We ran r2SCAN+rVV10 on C<sub>6</sub>H<sub>18</sub>F<sub>2</sub>N<sub>2</sub>Pd (C2/m) (remark: doubtful) and found that its electron effective mass is 1.97 m₀. When PbPo (F-43m) is calculated with HSE06, the electron effective mass is 0.48 m₀. We ran mBJ on the magnesium boride MgB<sub>4</sub> (Pnma) (+2.4% isotropic strain within the (001) plane) and found that its electron effective mass is 0.47 m₀. We ran r2SCAN on Cs<sub>2</sub>PbCl<sub>5</sub>Br (I4mm) and found that its electron effective mass is 0.48 m₀. We ran BLYP on Cs2InH5 (P4/mmm) (+1% uniaxial strain along [110]) and found that its electron effective mass is 0.42 m₀. We ran rev-vdW-DF2 on MgGeO<sub>3</sub> (P2<sub>1</sub>/m) (at 3 gigapascals) and found that its electron effective mass is 0.36 m₀. When the lanthanum aluminum titanium oxide LaAlTiO<sub>5</sub> (C2/c) (+1.5% isotropic strain within the (001) plane) is calculated with HSE06 (remark: doubtful), the electron effective mass is 1.27 m₀. We ran r2SCAN on the cesium copper bromide CsCuBr<sub>2</sub> (P4/nmm) (remark: doubtful: the result may have an error that comes from the set-up or the analysis) and found that its electron effective mass is 0.35 m₀. When Ga<sub>2</sub>Te<sub>2</sub>ClBr (Cm) (keeping the Al<sub>2</sub>Te<sub>2</sub>ClBr lattice) is calculated with vdW-DF-cx, the electron effective mass is 0.39 m₀. When the yttrium aluminum tantalum oxide YAlTa<sub>2</sub>O<sub>8</sub> (I-4) is calculated with r2SCAN, the electron effective mass is 1.33 m₀. When Al<sub>2</sub>SSe<sub>2</sub> (I4<sub>1</sub>md) (at 4 gigapascals) is calculated with GLLB-SC, the electron effective mass is 0.39 m₀. We ran HSE06 on the sodium lithium niobium sulfide NaLiNb<sub>2</sub>S<sub>4</sub> (P-3m1) and found that its electron effective mass is 0.54 m₀. When the calcium aluminum oxide Ca<sub>2</sub>Al<sub>2</sub>O<sub>5</sub> (Ima2) (at 4 gigapascals) is calculated with HSE06, the electron effective mass is 0.47 m₀. When Cd<sub>5</sub>SnS<sub>5</sub>Se (Cm) (keeping the Cd<sub>5</sub>ZnS<sub>5</sub>Se lattice) is calculated with r2SCAN, the electron effective mass is 0.44 m₀. When C<sub>8</sub>H<sub>6</sub>N<sub>2</sub>O<sub>2</sub>Se<sub>4</sub> (P-1) (+1.6% biaxial strain in (100), no Poisson relaxation) is calculated with LDA (remark: doubtful), the electron effective mass is 0.67 m₀. We ran HSE06 on Na2ScAsSe2S2 (P2/m) (remark: doubtful) and found that its electron effective mass is 0.27 m₀. When the magnesium mercury telluride MgHgTe<sub>2</sub> (Pmn2<sub>1</sub>) (uniaxial strain ε = +1.5% along [010]) is calculated with PBEsol, the electron effective mass is 0.07 m₀. We ran rVV10 on C<sub>10</sub>H<sub>4</sub>Br<sub>4</sub>N<sub>2</sub> (Cc) and found that its electron effective mass is 2.96 m₀. When the strontium lithium fluoride SrLi<sub>6</sub>F<sub>8</sub> (R-3) is calculated with r2SCAN, the electron effective mass is 0.71 m₀. When CsBrF2 (R-3m) (on the lattice of CsClF2) is calculated with PBEsol, the electron effective mass is 1.21 m₀. When fcc Ar (Fm-3m) is calculated with rVV10, the electron effective mass is 0.54 m₀. Experimentally, it has an electron mass of 0.45 m_e (solid, from Wannier series of methyl iodide impurity, impurity absorption spectra). We ran r2SCAN on the lithium lanthanum titanium oxide LiLaTi<sub>2</sub>O<sub>6</sub> (R3) and found that its electron effective mass is 1.25 m₀. When HfZrSeO<sub>5</sub> (Pm) (uniaxial strain ε = -0.5% along [010]) is calculated with HSE06+D3 (remark: doubtful: the differences between the cells may be largely numerical noise or rounding), the electron effective mass is 0.58 m₀. When Sr<sub>2</sub>OTe (P4/nmm) (at 2 gigapascals) is calculated with MGGAC, the electron effective mass is 0.36 m₀.